Simulation summary

Crystal & Space group & Functional & Computed Eg [eV] \\
\hline
CaLaZn₃ & #63 & r2SCAN & 0.00 \\
Li6OsO6 & R-3 & HSE06 & 1.45 \\
Rb₂SbOF₅ & #107 & r2SCAN & 3.99 \\
Sc2Zr2O7 & C2/m & GW (G0W0 from r2SCAN) & 6.57 \\